Mn4GeS8 (R-3m); r²SCAN-L; N(E) within ~0.4 eV of EF 0.513 states/eV per atom; near-EF spin polarization 18.90 %; largest single-site spin moment (m_max) 4.068 μB
InGa4AsSb4 (R3m), neutral As-on-Sb antisite (site 4 of 4), 30-atom cell; rMS-RPBEl; N(E) within ~0.4 eV of EF 0.055 states/eV per atom
In6Al2N5P3 (P1), Co substituting for Al (next to 1 N), 1 in 4; LDA; N(E) within ~0.4 eV of EF 0.155 states/eV per atom
Mo3P (I-42m), Se replacing P, dopant: Se, 12.5%; PBEsol; N(E) within ~0.4 eV of EF 0.701 states/eV per atom
YScRhNi (F-43m), Ti replacing Sc, 1/8 substitution; r²SCAN; N(E) within ~0.4 eV of EF 0.628 states/eV per atom
Ni4Pd2InSn (Amm2); PBEsol; N(E) within ~0.4 eV of EF 1.012 states/eV per atom; formation energy referenced to the P-6m2 phases of Ni6InSn and Pd6InSn 30.00 meV/atom
YPd6Cu6 (C2/m), neutral Cu vacancy (site 1 of 2), 26 atoms/cell; r²SCAN; N(E) within ~0.4 eV of EF 0.312 states/eV per atom
LaPtAs (P63/mmc), neutral La vacancy (site 1 of 2), 36-atom cell; r²SCAN+rVV10; N(E) within ~0.4 eV of EF 0.331 states/eV per atom